First-principles data

Formula & Symmetry & System & Functional & Remark & Result \\
\hline
beta-Si3N4 & - & C interstitial defect, net spin 1 μB at charge +1 and 2 μB at charge 0, in a metastable form at charge +1 & r2SCAN & a lower electronic state was found; one vibration describes it poorly; from an extrapolated curve; such values missed their lab check & mean number of phonons emitted (Huang–Rhys factor) on relaxing in charge state +1 from the charge 0 geometry 16 \\
monoclinic HfO2 & P21/c & Cr at the Hf position, net spin 3 μB at charge -1 and 4 μB at charge -2 & DD-r2SCAN & one vibration describes it poorly; such values missed their lab check & mean number of phonons emitted (Huang–Rhys factor) on relaxing in charge state -1 from the charge -2 geometry 59; accepting-mode phonon energy ħΩ for charge state -1, along the -1/-2 configuration coordinate 34 meV; mean number of phonons emitted (Huang–Rhys factor) on relaxing in charge state -2 from the charge -1 geometry 56; accepting-mode phonon energy ħΩ for charge state -2, along the -1/-2 configuration coordinate 21 meV \\
low quartz (SiO2) & - & Hf at the Si position adjacent to an O vacancy defect, net spin 0 μB at charge +2 and 1 μB at charge +1, in a metastable form at charge +1 & r2SCAN & it has rearranged away from the named sites; one charge is never the lowest (negative U); an unsure charge correction; one vibration describes it poorly; from an extrapolated curve; such values missed their lab check & mean number of phonons emitted (Huang–Rhys factor) on relaxing in charge state +1 from the charge +2 geometry 98 \\
α-Al2O3 & R-3c & S on O's site, net spin 0 μB at charge +2 and 1 μB at charge +1 & r2SCAN & one charge is never the lowest (negative U); a lower electronic state was found; one vibration describes it poorly; such values missed their lab check & mean number of phonons emitted (Huang–Rhys factor) on relaxing in charge state +2 from the charge +1 geometry 21; accepting-mode phonon energy ħΩ for charge state +2, along the +2/+1 configuration coordinate 68 meV; mean number of phonons emitted (Huang–Rhys factor) on relaxing in charge state +1 from the charge +2 geometry 80; accepting-mode phonon energy ħΩ for charge state +1, along the +2/+1 configuration coordinate 39 meV; emission FWHM at 0 K for electron capture in charge state +2 0.97 eV \\